low-density a-InGaZnO$_4$ (ρ = 5.24 g/cm³), O atom (bonded to 3 In; to 4 In without the defect; 3.73 Å from the defect) at interstitial H (charge -1; as a hydroxyl; nearest metals Zn at 2.4 Å, Zn at 2.4 Å, Ga at 2.6 Å, In at 2.9 Å and In at 3.5 Å)
functional: r2SCAN
remark: such values missed their lab check; a learned potential made the glass; it may ionize in a larger cell; metals trap two of the electrons, and in HSE06 such forms are almost never as stable as charge +1
nuclear quadrupole coupling constant C_Q of ¹⁷O: 4.88 MHz
EFG tensor asymmetry: 0.76